Computed values

r2SCAN run on B2 YCd (Pm-3m, cubic) finished: mean formation energy of a set of vacancies = 1.50 eV
HSE06 run on hexagonal KLiPO3F (P6_3, hexagonal) finished: calculated Eg (direct) = 6.82 eV, density ρ = 2.31 g/cm^3
PBE run on cubic TaNiAl (F-43m, cubic) finished: formation enthalpy = -0.3 eV/atom
HSE06 run on tetragonal Li2Au4S3 (I-42m, tetragonal) finished: calculated band gap = 1.9 eV
r2SCAN run on monoclinic ZnThWO6 (Cm, monoclinic) finished: formation enthalpy = -2.7 eV/atom
r2SCAN+U run on CrAsO4 (I41md) finished: mean atomic volume = 10 Å³ per atom
PBE run on monoclinic CsFe2O3(OH) (P2_1, monoclinic) finished: magnetization M = 0.0 Bohr magnetons per atom
r2SCAN+rVV10 run on triclinic Mo3N4S7Cl4 (P1, triclinic), spin polarisation off finished: mean atomic volume = 24 Å³ per atom
r2SCAN+U+rVV10 run on trigonal Mn2NCl (P-3m1, trigonal) finished: maximum magnetic moment on an individual atom = 3.82 Bohr magnetons, magnetization = 0.00 T, magnitude of the spin polarisation of the Fermi-level density of states = 0.0 %, lowest energy among non-FM spin configurations, referenced to FM = -362.7 meV per magnetic atom
r2SCAN run on tetragonal Li2AgAsSe4 (I-4, tetragonal) finished: formation enthalpy = -0.6 eV/atom
PBEsol run on hexagonal Hf2S (P6_3/mmc, hexagonal), compare: mixture finished: V0 (PBEsol) = 18.85 Å³ per atom, E_form at the PBEsol level = -1.109 eV/atom
PBE run on rhombohedral AuBO2 (R32, rhombohedral) finished: formation enthalpy = -1.4 eV/atom
r2SCAN+rVV10 run on CsSc(SeO3)2 (P63mc) finished: formation enthalpy = -1.8 eV/atom
r2SCAN+rVV10 run on RbIrTaO6 (Imm2) finished: formation enthalpy = -1.9 eV/atom
an optimally tuned hybrid with spin-orbit coupling run on defect chalcopyrite CdGa2S4 (I-4, tetragonal) finished: calculated band gap = 3.9 eV; vs observed: band gap 3.44 eV (single crystal, photoelectric measurements)
r2SCAN run on orthorhombic ThCoCu4 (Cmmm, orthorhombic) finished: density ρ = 10.10 g/cm^3, energy relative to competing phases = 38 meV/atom, cohesive energy per atom = 4.46 eV/atom, D(EF) = 0.53 per eV per atom